{"formula": "bare Cu(111)", "case": "N atom (bonded to H, C and N) of intact adsorbed 1,2,4-triazole, coverage 1.14 per nm²", "xc": "RPBE ΔSCF on r2SCAN+rVV10 geometries", "remark": "not checked against measurements", "core-level N 1s binding-energy shift (relative to N bonded to H, C and N in gaseous triazole, after adding the adsorbate-free surface's work function) [eV]": -1.61}
{"formula": "monoclinic Hf0.5Zr0.5O2 of space group P21/c doped with La (3.12% of cation sites) and Y (3.12% of cation sites), compensated by vacancies on 1.56% of O sites", "case": "fully relaxed, single Hf15Zr15LaYO63 SQS", "xc": "r2SCAN+rVV10", "effective coordination number around La": 5.8, "average bond length of La [angstrom]": 2.364, "effective coordination number around Hf": 6.6, "average bond length of Hf [angstrom]": 2.124, "effective coordination number around Zr": 6.6, "average bond length of Zr [angstrom]": 2.141}
{"formula": "the reaction TiCl2* → TiCl* + Cl* on Si-terminated C54-TiSi2(111)", "xc": "RPBE//rev-vdW-DF2", "remark": "this method puts whole depositions too far uphill", "ΔE of reaction with adsorbates at infinite separation [eV]": 0.03}
{"formula": "reaction HI* → H* + I* on Si-terminated TiSi(210) (axes b < c < a)", "xc": "rev-vdW-DF2", "remark": "the saddle is mainly another motion than the bond's breaking", "breaking I-H bond distance at the TS [angstrom]": 1.68, "imaginary frequency of the transition state (magnitude, rigid slab) [cm-1]": 430, "total net Bader charge of the adsorbed species in the TS geometry [e]": -0.04, "zero-point energy correction to the forward activation energy [eV]": -0.04}